Computed values

crystal	symmetry	system	theory	computed band gap [eV]
WMoTe4	Pmma, orthorhombic	freestanding sheet, 1 layer	HSE06@PBE	1.60
AlB2-type ZrB2 (11-20) surface	-	7.9 Å film	DFT-LDA	0.00